First-principles data

At the RPBE//r²SCAN+rVV10 level, the ligand transfer F* + Ga(NMe2)3 → NMe2* + GaF(NMe2)2, which hands NMe2 to a top Si atom (originally bonded to 3 O and 1 F) on α-cristobalite SiO2(101) with 4.9 × 10¹⁴ F atoms per cm² (1.63 nm² slab cell) (remark: not checked against measurements) shows an adsorption energy before reaction (negative if bound) of 0.93 eV, a reaction energy (from the separated reactants to the separated products) of 0.09 eV, a reaction energy (from the separated reactants to the adsorbed products, before desorption) of 0.43 eV and a desorption energy of the gaseous product of -0.35 eV.